tetragonal ZnBe₃Se₄ [I4̄2m] by G0W0@r2SCAN, before the exciton → calculated G0W0 band gap without excitonic effects 4.17 eV
monoclinic LaAlN₂ [P2₁/c] by G0W0@r2SCAN, before the exciton → calculated G0W0 band gap without excitonic effects 4.00 eV
monoclinic YSiBrF₄ [P2₁/m] by G0W0@r2SCAN, before the exciton → calculated G0W0 band gap without excitonic effects 4.73 eV
baddeleyite titanium(IV) oxide by G0W0@r2SCAN, before the exciton → calculated G0W0 band gap without excitonic effects 3.89 eV
monoclinic Si₃O₆I [C2/m] by G0W0@r2SCAN, before the exciton → calculated G0W0 band gap without excitonic effects 4.51 eV
triclinic SbAs₉Cl₂₆ [P1] by G0W0@r2SCAN, before the exciton → calculated G0W0 band gap without excitonic effects 3.60 eV
cubic MgZn₇Te₈ [F4̄3m] by G0W0@r2SCAN, before the exciton → calculated G0W0 band gap without excitonic effects 2.61 eV
AgNbO3 [R3c] by G0W0@r2SCAN, before the exciton → calculated G0W0 band gap without excitonic effects 3.64 eV
monoclinic Hg₅S₄O₁₄ [C2] by G0W0@r2SCAN, before the exciton → calculated G0W0 band gap without excitonic effects 4.50 eV
trigonal molybdic anhydride [P31m] by G0W0@r2SCAN, before the exciton → calculated G0W0 band gap without excitonic effects 3.85 eV
cubic KBaHfNbO₆ [F4̄3m] by G0W0@r2SCAN, before the exciton → calculated G0W0 band gap without excitonic effects 4.22 eV
orthorhombic BaBe(CN₂)₂ [Pnma] by G0W0@r2SCAN, before the exciton → calculated G0W0 band gap without excitonic effects 6.27 eV